DFT results

DFT-r2SCAN run on orthorhombic LaSi3N5 (#19) finished: pressure dependence ∂νi/∂P of the highest-frequency vibration = 5.7 cm-1/GPa, γi of the highest-frequency mode = 0.82, minimum mode Grüneisen parameter γ_min (ω ≥ 50 cm-1) = 0.16, bulk modulus = 174 GPa